DFT results

| crystal | symmetry | case | method | result | experiment |
|---|---|---|---|---|---|
| rutile GeO2 | P42/mnm | -0.5% biaxial strain in the (001) plane | PBEsol on HSE06 bands + spin-orbit coupling | electron mobility (directional average, 300 K) 402.6 cm²/Vs; average in-plane electron mobility at 300 K (strain plane) 351.6 cm²/Vs; 300 K electron mobility, perpendicular to the plane of strain 504.7 cm²/Vs | - |
| zinc-blende ZnS | F-43m | +2% biaxial strain in the (001) plane | PBEsol on HSE06 bands + spin-orbit coupling | electron mobility (directional average, 300 K) 442.4 cm²/Vs; average in-plane electron mobility at 300 K (strain plane) 445.0 cm²/Vs; 300 K electron mobility, perpendicular to the plane of strain 437.3 cm²/Vs; hole mobility μh at 300 K (averaged over directions) 66.43 cm²/Vs; 300 K average hole mobility in the plane of the applied strain 56.60 cm²/Vs; hole mobility μh normal to the plane of strain at 300 K 86.09 cm²/Vs | unstrained ZnS (cubic, F-43m): hole mobility 10 cm²/(V s) (298 K); unstrained ZnS (sphalerite, F-43m): electron mobility 180 cm²/(V s) (298 K) |